DFT results

Calculations on Eu2Zn7Al in P-4m2 (+2% uniaxial strain along [110]) with r²SCAN (remark: doubtful) yield a DOS within ~0.2 eV of EF of 0.960 states/eV per atom and a strain energy Es of 1.260 meV per atom.

With HSE06, we obtain for monoclinic Hf5Ir in C2/m, #12 a DOS within ~0.2 eV of EF of 0.721 states/eV per atom.

With r²SCAN, we obtain for cubic GaHf6NTl in F-43m, #216 a DOS within ~0.2 eV of EF of 0.808 states/eV per atom.

With r²SCAN, we obtain for tetragonal MoPdTiZr in P4mm, #99 a DOS within ~0.2 eV of EF of 0.629 states/eV per atom and an average vF of 3.701 10⁵ m/s.

With AM05, we obtain for tetragonal Fe2MnTa3 in P4/mmm, #123 (remark: doubtful) a DOS within ~0.2 eV of EF of 0.654 states/eV per atom and a maximum atom-resolved spin moment of 1.018 μ_B.

With rSCAN, we obtain for tetragonal AlNbRu2 in P4/mmm, #123 (-1.5% isotropic strain within the (100) plane) a DOS within ~0.2 eV of EF of 0.302 states/eV per atom and an average vF of 4.398 10⁵ m/s.

Calculations on hexagonal CoGeTi in P-62m, #189 (at a pressure of 5 GPa) with GGA-PBEsol yield a DOS within ~0.2 eV of EF of 0.801 states/eV per atom, a spin polarisation of the electronic states near the Fermi level of 3.29 % and a maximum atom-resolved spin moment of 0.075 μ_B.

Calculations on Ti6CoPt in I4/mmm with r2SCAN+SOC yield a DOS within ~0.2 eV of EF of 1.165 states/eV per atom.

Calculations on tetragonal BaCu2P2 in I4/mmm, #139 (+1.2% isotropic strain within the (100) plane) with r²SCAN yield a DOS within ~0.2 eV of EF of 0.501 states/eV per atom, a strain energy Es of 2.292 meV per atom and an average in-plane stress (σxx + σyy)/2 (tensile > 0) of 1.694 GPa.

Calculations on tetragonal V8Zn in I4/mmm, #139 with r²SCAN yield a DOS within ~0.2 eV of EF of 1.150 states/eV per atom.

With r²SCAN, we obtain for orthorhombic CuPtRhTi in Pmmm, #47 (at a pressure of 6 GPa) a DOS within ~0.2 eV of EF of 0.192 states/eV per atom and an average vF of 4.363 10⁵ m/s.

With GGA-PBEsol, we obtain for orthorhombic MoNbW5 in Fmm2, #42 a DOS within ~0.2 eV of EF of 0.426 states/eV per atom.

Calculations on cubic CuMg2 in Fm-3m, #225 with HSE06 yield a DOS within ~0.2 eV of EF of 0.390 states/eV per atom and an average vF of 11.66 10⁵ m/s.

With HSE06+D3(BJ), we obtain for trigonal SSn3Te5 in P3m1, #156 a DOS within ~0.2 eV of EF of 0.430 states/eV per atom.

Calculations on tetragonal Al4Co2Cu in I4/mmm, #139 with OFR2 yield a DOS within ~0.2 eV of EF of 0.720 states/eV per atom.

Calculations on Hf3ScBi2As2 in P3m1 with GGA-PBEsol yield a DOS within ~0.2 eV of EF of 0.500 states/eV per atom, a G_Hill of 53.40 GPa, a modulus of elasticity (Hill average) of 136.7 GPa, a single-crystal elastic constant C11 of 145.6 GPa, a single-crystal elastic constant C12 of 71.36 GPa and a single-crystal elastic constant C13 of 84.73 GPa.